Formula & System & Functional & Result \\
\hline
the intermediate in the aqueous oxidation of the Si-Ge bond of SiH2(GeH3)-GeH3 (a cluster model of SiGe) by HO2⁻ & no further explicit waters, etchant at 1 mol/L, multistep oxidation; at this point: adduct & B3LYP-D4/C-PCM & length of the Si–Ge bond to the leaving group 2.411 Å; length of the new Si-O bond 1.832 Å; entering group–reaction centre–leaving group bond angle 86 ° \\
TS-2 of aqueous OH⁻ attack, with N(CH$_{3}$)$_{4}$⁺, cleaving the Si–Ge bond in SiH(OH)$_{2}$-GeH$_{3}$, a SiGe cluster model & 3 further explicit waters, etchant at 1 mol/L, its parts already together, associative path; at this point: Si-Ge breaks & B3LYP-D4/C-PCM & length of the Si–Ge bond to the leaving group 2.771 Å; modulus of the imaginary frequency ω$_{i}$ 94 cm-1 \\
intermediate in the aqueous oxidation of the Si-Ge bond of Si(GeH3)2(OH)-GeH3 (a cluster model of SiGe) by H2O2 with HF & 3 further explicit waters, etchant at 1 mol/L, its parts already together, multistep oxidation; at this point: adduct & B3LYP-D4/C-PCM & length of the Si–Ge bond to the leaving group 2.397 Å \\
first intermediate in the aqueous oxidation of the Si-Ge bond of Si(OH)3-Ge(SiH3)3 (a cluster model of SiGe) by HO2⁻ & 3 further explicit waters, etchant at 1 mol/L, multistep oxidation; at this point: adduct & B3LYP-D4/C-PCM & length of the Si–Ge bond to the leaving group 2.431 Å \\
first intermediate in the aqueous oxidation of the Si-Ge bond of SiF3-Ge(GeH3)3 (a cluster model of SiGe) by peracetic acid & 3 further explicit waters, etchant at 1 mol/L, multistep oxidation; at this point: adduct & B3LYP-D4/C-PCM & length of the Si–Ge bond to the leaving group 2.407 Å; length of the new Si-O bond 1.816 Å; entering group–reaction centre–leaving group bond angle 85 ° \\
Si(GeH$_{3}$)(SiH$_{3}$)(OH)-GeH$_{3}$ cluster model of SiGe at the third transition state of silicon–germanium bond scission by OH⁻ in water & 3 further explicit waters, etchant at 1 mol/L, associative path; at this point: H transfer & B3LYP-D4/C-PCM & length of the Si–Ge bond to the leaving group 4.106 Å; modulus of the imaginary frequency ω$_{i}$ 1411 cm-1 \\
the second transition state in the aqueous oxidation of the Si-Ge bond of Si(GeH3)(OH)2-GeH3 (a cluster model of SiGe) by HO2⁻ & 4 further explicit waters, etchant at 1 mol/L, multistep oxidation; at this point: Ge-O forms, Si-Ge breaks, O-O breaks and H transfer & B3LYP-D4/C-PCM & length of the Si–Ge bond to the leaving group 2.550 Å; modulus of the imaginary frequency ω$_{i}$ 462 cm-1 \\
TS1 (aqueous Si–Ge cleavage by NH$_{2}$O⁻, SiH(GeH$_{3}$)(OH)-GeH$_{3}$ cluster model of SiGe) & 3 further explicit waters, etchant at 1 mol/L, associative path; at this point: Si-O forms and H transfer & B3LYP-D4/C-PCM & length of the Si–Ge bond to the leaving group 2.395 Å; modulus of the imaginary frequency ω$_{i}$ 118 cm-1; Si-O distance (forming bond) 2.373 Å; angle between the forming bond and the leaving-group bond 82 ° \\
TS of Si-Ge bond scission in SiH$_{3}$-GeH$_{3}$ (SiGe cluster model) via acid hydrolysis by H$_{3}$O⁺ in aqueous solution & 3 further explicit waters, etchant at 1 mol/L, direct path with no adduct; at this point: Si-O forms, Si-Ge breaks and 2 H transfers & B3LYP-D4/C-PCM & length of the Si–Ge bond to the leaving group 3.050 Å; modulus of the imaginary frequency ω$_{i}$ 567 cm-1; Si-O distance (forming bond) 1.772 Å; angle between the forming bond and the leaving-group bond 175 ° \\
intermediate of Si-Ge bond cleavage by water with NH$_{3}$ as assisting agent in the SiGe cluster model SiH$_{3}$-GeH$_{3}$, aqueous phase & 3 further explicit waters, etchant at 1 mol/L, direct path with no adduct; at this point: with the bond broken and a new group on the center & B3LYP-D4/C-PCM & length of the Si–Ge bond to the leaving group 4.380 Å; length of the new Si-O bond 1.664 Å; entering group–reaction centre–leaving group bond angle 39 ° \\
second transition state in the aqueous oxidation of the Si-Ge bond of SiH2(OH)-GeH3 (a cluster model of SiGe) by H2O2 with HF & 3 further explicit waters, etchant at 1 mol/L, its parts already together, multistep oxidation; at this point: Ge-O forms, Si-Ge breaks, O-O breaks and 3 H transfers & B3LYP-D4/C-PCM & length of the Si–Ge bond to the leaving group 2.505 Å; modulus of the imaginary frequency ω$_{i}$ 267 cm-1 \\